Simulation summary

Within PBEsol on HSE06 geometries, the mean line of the regular Zn atoms inside the amorphous InGa3Zn2O8 in a stack of a-Al2O3-coated a-InGa3Zn2O8 (remark: one small model of the interface) is found to have a 1σ site-to-site variation in initial-state ΔBE(Zn 2p) of 0.38 eV.